Computed values

LDA predicts that Mn3Cs2Se4 (Ibam) (remark: not the ground state) has a highest spin moment of any atom of 4.744 Bohr magnetons.